Computed values

1. ZrSi2 (zirconium disilicide) (Cmcm, orthorhombic), interstitial tungsten atom (W_i): r²SCAN QTAIM atomic charge q(W) -0.70 e, local magnetic moment on W 0 μB, V_rel 24.9 Å^3, closest W-Si contact 2.35 Å, closest W-Zr contact 2.89 Å
2. Ni2Al3 (P-3m1, trigonal), tungsten diffusing by the vacancy mechanism, on Al's site, paired with a vacancy of Al: r²SCAN q_Bader(W) at the transition state 0.16 e, local magnetic moment on W in the transition state 0 μB, transition-state relaxation volume -3.6 Å^3, minimum W-Ni distance at the transition state 2.32 Å, minimum W-Al distance at the transition state 2.66 Å
3. clean W(110), surface W atom (bonded to H and 10 W, and to C of the adsorbate; level with the adsorbate-free surface's top heavy atom) beside the adsorbed product of the step Cu(acac)2 → Cu(acac)* + acac*, coverage 0.88 per nm²: r2SCAN on r2SCAN+rVV10 geometries (remark: the product may have lower forms) ground-state Bader charge of W 0.13 e, Bader charge on W in the core-hole state, including the charge of the hole -0.46 e